Calculated properties

Task: estimate the HSE06 ΔSCF on r2SCAN+rVV10 geometries result for a surface Ga atom (bonded to 4 O, and to N of the adsorbate; 1.7 Å below the adsorbate-free surface's top heavy atom) beside intact adsorbed ZrCp(NMe2)3 on clean amorphous InGaZnO4 (coverage 0.86 per nm²) (remark: its lab check passed, but had no case like this; one small patch, and a learned potential made the glass; its calibration, in a metal, may not carry over; at best metastable, as a reacted form is lower).
Answer: core-level Ga 2p3/2 binding energy (from the vacuum level of the adsorbate-free surface, calibrated to one measured line) 1122.94 eV